DFT results

Calculations on a sheet of Pt₂Sn₂TiSe₁₀ (No. 12) (1 monolayer) with rVV10 yield a cleaving energy of 0.4 J/m^2. Calculations on Pd₉MnCa₂ (No. 123) with r2SCAN meta-GGA yield a cell parameter a of 4.040 Å and a unit cell dimension c of 12.02 Å. Calculations on the (110) surface of Y3Te2Se (I4/mmm) (8.9 Å film) with r2SCAN meta-GGA yield a WF of 2.6 eV. With PBEsol+DMFT, we obtain for VZrHfSe₆ (No. 146) a computed bandgap energy of 0.0 eV. Calculations on a (110) film of Sc3RuAg2 (about 9 Å thick (on the ordered crystal's own axes), with Cu for the outermost Ag) with HSE12 yield a computed bandgap energy of 0.0 eV. Calculations on Pt₂SnSTe₄Se (No. 8) with rVV10 yield a cell volume per atom of 27 Å^3/atom. Calculations on V_Au× in AgAuK₂O₄ (No. 38) (32 atoms per supercell) with r2SCAN meta-GGA yield a total magnetization of the cell of 3 μ_B and a largest local spin magnetic moment μ_spin of 0.753 μ_B. With HSE06 hybrid DFT, we obtain for Cl_Te in zinc telluride (ZnTe) (Cl doping level: 6.25%) a computed maximum gap around the Fermi energy of 1.878 eV and a computed energy separation between the highest filled and lowest empty states of 0.000 eV. When undoped ZnTe (F-43m) is measured, the band gap is 2.3 eV (bulk). With HSE06 hybrid DFT, we obtain for Br_O in rhombohedral perovskite LAO (1/24 substitution) (remark: doubtful: it includes the strain energy of another functional's geometry) a ΔE_sub of 9.4 eV. Calculations on K2Rb2CdP2 (R3m) with SCAN+rVV10 yield an electron effective mass of 0.28 mₑ. Calculations on Ru₅Mo₂ (101̄1) (No. 166) (9.3 Å thick film) with EV93 yield a DOS within ~0.2 eV of EF of 1.294 states/eV per atom. With HISS, we obtain for V_O× (site 3 of 3) in Ru₂BiLaO₆ (No. 44) (30 atoms per supercell) a total magnetization of the cell of 6 μ_B and a largest local spin magnetic moment μ_spin of 1.018 μ_B.